Computed values

| Formula | System | Functional | Remark | BE(Si 2p3/2) relative to E_vac of the surface prior to adsorption (single-line experimental calibration) [eV] | Si 2p3/2 binding energy shift relative to the substrate peak [eV] |
|---|---|---|---|---|---|
| Cl/Si(100)-(2×1) (1 ML, one Cl per dimer atom) | surface Si atom (bonded to 4 Si and Cl; 2.9 Å below the adsorbate-free surface's top heavy atom) beside intact adsorbed 1,3-dimethylimidazol-2-ylidene, surface coverage 0.85 nm⁻² | PBEsol ΔSCF on r²SCAN+rVV10 geometries | a bond of the surface opens | 105.35 | 0.34 |